According to HSE06-D3(BJ)//r²SCAN+rVV10, the etch step (*Si)GeF3 + *Ge-F → *Si + *Ge + GeF4(g) (GeF4 leaving, with a neighbour's F; once the site has reacted with 2 F2) on F/Si$_{0.5}$Ge$_{0.5}$(100)-(2×1) at a coverage of one F on each dimer atom (at the Ge that starts bonded to F at 1.70, F at 1.76, F at 1.76, F at 2.27 and Si at 2.37 Å, whose 2.37 Å bond breaks, 1.22 nm² cell) (remark: its k-points omit Γ, so the gap may be too wide; may include the relief of strain in an etched pit; one random arrangement of the alloy) has a calculated thin-slab band gap including surface states after the reaction step and removal of any gaseous product of 1.04 eV, a highest occupied eigenvalue of the reacted slab, referenced to the vacuum level, with no gas-phase products present of -7.22 eV and a lowest unoccupied energy level of the slab relative to vacuum after the reaction step and removal of any gaseous product of -6.18 eV.